Within PBEsol, the band of the bend of H bonded to Ge and Si (the lower in wavenumber of 2 such; one mode per cell) at the reacting site after the step SiH3* → SiH* + H2(g) (at two bonded surface atoms (Ge-SiH3 and Ge-H)) on Ge(110) slab with H atoms on the remaining surface sites (1.4 nm² cell) (remark: the product may have lower forms) is found to have a harm. freq. of 647 cm^-1. Within rev-vdW-DF2, Ir(C2H4)2Cp adsorbed on Ir(111) (remark: this method missed its lab check on binding energies) is found to have a ΔG_ads (harmonic approximation, 200 °C, 10 Pa) of 0.36 eV, a ΔG_ads (harmonic approximation, 300 °C, 10 Pa) of 0.65 eV and a ΔG_ads (harmonic approximation, 400 °C, 10 Pa) of 0.95 eV. gaseous SiFBrI⁺ (singlet, cation of: bromofluoroiodosilyl radical) was studied in ωB97X-D3(BJ), where its Si–F interatomic distance equals 1.550 Å, its Si–Br interatomic distance equals 2.095 Å, its Si–I interatomic distance equals 2.289 Å, its Br–Si–F angle equals 116 deg, its Br–Si–I angle equals 126 deg and its F–Si–I angle equals 118 deg. Within rev-vdW-DF2 on r2SCAN+rVV10 geometries, one Zn atom on free-standing pristine hexagonal bilayer SiO2 (remark: not checked against measurements) is found to have a permeation barrier across the sheet, referenced to the landing site of 1.14 eV. A Ga atom (with a share of the trapped electrons; neighbours O at 1.80, 1.86 and 1.96 Å; nearest metal Ga at 2.47 Å; 1.45 Å from the defect) at an O vacancy (charge 0; the missing O was bonded to 3 Ga; nearest metals Ga at 1.4 Å, Ga at 1.7 Å, Ga at 2.1 Å, Ga at 3.5 Å and Ga at 3.5 Å) in amorphous oxide with a metal composition of In:Ga:Zn = 1:3:2 was studied in HSE06 ΔSCF on r2SCAN geometries (remark: not checked against measurements; a learned potential made the glass), where its Ga 2p core-level binding energy shift relative to the Ga average in the defect-free film equals -0.62 eV. a rutile TiO2 supercell (8 formula units) with 1 Zr substituting for Ti ((001) film at -2% biaxial strain, space group C2, the ideal rutile cell's axes a ≤ b, single domain at 0 K and fixed strain) was studied in LDA (remark: the same calculation in r2SCAN+rVV10 missed its lab check; functionals disagree on whether it's polar; the cell is polar, so this may be a frozen ferroelectric's response; undoped rutile TiO2 comes out much too soft), where its ⟨ε_s⟩ equals 187, its zero-frequency dielectric constant for E ⊥ film plane equals 221, its ε_s along a equals 170, its static dielectric tensor component ε_bb equals 170 and its static dielectric tensor component ε_cc equals 221. Within RPBE//r2SCAN+rVV10, the reaction RuCp2 → Ru(C5H5)* + C5H5* (dissociative adsorption) on bare TiN(100) facet (1.16 nm² cell) (remark: not checked against measurements; its electronic state is in doubt) is found to have a ΔE_ads before reaction (negative if bound) of 0.33 eV. A C atom (in C4H10AlO; bonded to 3 H and Al) of reacted AlMe2(OiPr) (split into C4H10AlO (on Al and Ru) and CH3 (on Ru)) on bare (110) face of RuAl (coverage 1.00 per nm²) was studied in r2SCAN ΔSCF on r2SCAN+rVV10 geometries (remark: its lab check passed, but had no case like this; other products may be lower; the hole is probably overscreened in this small cell), where its C 1s core-electron binding energy (CEBE) from E_F on a scale anchored to one measured line equals 283.61 eV. An O atom (bonded to C, and to Al of the surface; one of 2 alike) of intact adsorbed CO2 on bare α-Al2O3(0001) (coverage 0.73 per nm²) was studied in r2SCAN on r2SCAN+rVV10 geometries, where its ground-state partial charge on O from Bader analysis equals -1.29 e, its final-state Bader charge of O, including the core-hole charge equals -0.73 e and its adsorbate's uptake of Bader electrons in response to core ionisation (overstates the charge transfer) equals 0.30. The reaction C4H7O2* + H* → nPrCOOH at a full inhibitor layer of butanoic acid (bound by nPrCOOH + OH* → C4H7O2* + H2O; 5.0 per nm²) on a-HfO2 (6.7 OH/nm²) (1.19 nm² cell) was studied in transition-state theory on HSE06-D3(BJ)//r2SCAN+rVV10 (remark: r2SCAN+rVV10 missed its lab check on layers' densities and losses; one patch of a glass that a learned potential made), where its Arrhenius parameter E_a for the forward rate constant at 250 °C equals 1.49 eV, its log10 of the forward rate constant in s⁻¹ at 250 °C equals -1.0, its log10 of the reverse rate constant in s⁻¹ at 250 °C equals 12.7, its E_a for desorption of the gaseous product (Arrhenius, 250 °C) equals 1.03 eV and its log10 of the rate coefficient for desorption of the gaseous product in s⁻¹ at 250 °C equals 8.6. the reaction CHCHCHCHCC* + O* → CHCCHCHCC* + OH* on Mo(110) was studied in optB88-vdW//rev-vdW-DF2 (remark: the same calculation in rev-vdW-DF2 missed its lab check; a lower path, on which other bonds change too, may exist), where its E_a relative to separately adsorbed reactants equals 1.77 eV. Within r²SCAN, O interstitial in amorphous In-Ga-O (In:Ga = 1:2) (at a site where it rests at charge 0 as a peroxide ion, with O bonded to Ga at 1.91 Å, Ga at 1.94 Å, and O bonded to Ga at 1.99 Å, Ga at 2.03 Å, Fermi level at the conduction band minimum, against ½O2) (remark: a learned potential made the glass; not checked against measurements, and a related check on crystals missed; a single hole may be bound too weakly; one site in one model) is found to have an E_form, charge state -1 of 0.26 eV. Within scalar-relativistic Hartree-Fock, the W + Hg system (two neutral atoms in free space) (lowest electronic state found, relative to the separate atoms) (remark: not checked against measurements; lacks spin-orbit coupling, which matters here) is found to have an interaction potential at an internuclear distance of 2 Å of 6.881 eV, an interaction potential at an internuclear distance of 2.2 Å of 3.195 eV, an interaction potential at an internuclear distance of 2.4 Å of 1.429 eV, an interaction potential at an internuclear distance of 2.6 Å of 0.612 eV and an interaction potential at an internuclear distance of 2.8 Å of 0.252 eV. Within B2GP-PLYP-D3(BJ)//ωB97X-D3(BJ), the gas-phase ion-pair formation e⁻ + n-C3F7 → C2F4⁺ + CF3⁻ + e⁻ (parent molecule: heptafluoropropyl radical) (remark: not checked against measurements) is found to have a reaction threshold energy from thermochemistry at 0 K of 9.94 eV. Within HSE06 on r2SCAN+rVV10 geometries, Al-doped, O-deficient Pca2_1 ZrO2 with Al on 6.25% of cation sites and O vacancies on 1.56% (charge-compensating) plus 1.56% (uncompensated) of the O sites (stress-free, one quasi-random Zr30Al2O62 cell, lowest unconstrained path found for polarization reversal in 32 formula units) (remark: the saddle is unconfirmed) is found to have a computed E_gap (at the transition state) of 2.36 eV. Within r2SCAN+SOC + Boltzmann transport with a constant mean free path, Pt2ScSi [Cmcm] (r2SCAN structure, axes a < c < b) (remark: the same calculation in r2SCAN missed its lab check; a component's sign depends on the scattering that is assumed; so anisotropic that a polycrystal's value can lie far from the mean) is found to have a low-field Hall coefficient R_0 for H ∥ a at T = 295 K of -4.26 ×10⁻¹⁰ m³/C, an ordinary low-field Hall coefficient R_H for B ∥ b at 295 K (negative for electrons) of 2.69 ×10⁻¹⁰ m³/C, a low-field ordinary Hall coefficient R_H at 295 K for B ∥ c of 2.94 ×10⁻¹⁰ m³/C and an orientationally averaged weak-field ordinary Hall coefficient at 295 K of 0.458 ×10⁻¹⁰ m³/C.